First-principles data

[r2SCAN+rVV10] single Nb adatom on clean TaC(100): adatom–C bond length (shortest) at the lowest-barrier diffusion transition state = 1.98 Å, height h at the TS of the most favorable hop, above the top atom of the clean surface = 1.81 Å, Bader partial charge at the lowest-barrier hop's transition state = 0.51 e, abs(m_s) of the adatom from Hirshfeld partitioning, saddle point of the lowest-barrier hop = 0.00 μ_B